First-principles data

## MgZn7SSe7 (P3m1)
DFT (r2SCAN) results
remark: without LO-TO splitting
highest phonon wavenumber at q = 0 (without LO–TO splitting): 340 1/cm